orthorhombic InAl₂N₃ (Cmc2₁), (1 0 0) surface plane by LDA → surface energy γ 2.13 J m-2
tetragonal ordered GeTe₀.₈Se₀.₂ (I4/mmm), (1 0 1) surface plane by r2SCAN+rVV10 (remark: perhaps lowered by a distortion) → surface energy γ 0.38 J m-2
monoclinic ordered Ag₂Hg₀.₁₂₅Cd₀.₈₇₅SiS₄ (Cm), (1 1 0) surface plane by r2SCAN → surface energy γ 0.27 J m-2
monoclinic Hf₄Co₂In₅ (P2/m), (1 0 -3) surface plane by r2SCAN → surface energy γ 1.43 J m-2
tetragonal Sc₂TcSi₂ (P4/mbm), (2 0 1) surface plane by r2SCAN → surface energy γ 1.88 J m-2
tetragonal Rb₁₆Hg₇CrF₃₂ (P4/mmm), (1 1 0) surface plane by r2SCAN → surface energy γ 0.16 J m-2
α-potassium carbonate, (10-11) surface plane by r2SCAN → surface energy γ 0.36 J m-2
ScReAl (Cmcm), (112) surface by r2SCAN → surface energy γ 2.02 J m-2
cubic TiNb₄Mo₃ (Im-3m), (3 1 0) surface plane by r2SCAN → surface energy γ 2.75 J m-2
cubic Y₆Al₂N (Fm-3m), (1 1 0) surface plane by r2SCAN+rVV10 (remark: perhaps lowered by a distortion) → surface energy γ 1.35 J m-2
monoclinic HfZr₂O (C2/c), (1 1 -1) surface plane by r2SCAN → surface energy γ 2.05 J m-2
SrNi2Al9 (P6/mmm), (10-10) surface, no spin by r2SCAN → surface energy γ 1.08 J m-2
rhombohedral indium triphosphide (R-3m), (10-11) surface plane by RPBE → surface energy γ 0.27 J m-2
Hf3ZrN (Cm), (111) surface by r2SCAN → surface energy γ 2.13 J m-2
tetragonal Ti₃Pd₇ (P4/mmm), (1 1 0) surface plane by r2SCAN → surface energy γ 1.61 J m-2
Nb2ReMn3 (P63/mmc), (10-11) surface by r2SCAN → surface energy γ 2.57 J m-2